[r²SCAN+rVV10] Si(100)-(2×1), with one Cl on each dimer atom, reaction Cl* + SiH3Cl → H* + SiH2Cl2, 1.18 nm² cell: d(H–Si) of the new bond in the product = 1.49 Å